crystal & space group & system & functional & remark & computed energy gap of a single layer in vacuum [eV] \\
\hline
MnPo$_{2}$ & P$\bar{3}$m1 & - & r²SCAN+rVV10 & - & 0.00 \\
LaThC & P-3m1 & - & r²SCAN+rVV10 & - & 0.00 \\
HoOBr & P4/nmm & orbitals: Br Ho O & r²SCAN+rVV10 & 4f levels left out & 5.26 \\
Sb3SeS3 & P-1 & - & r²SCAN+rVV10 & - & 0.00 \\
antimony telluroiodide & P3m1 & orbitals: I Sb Te & r²SCAN+rVV10 & - & 1.43 \\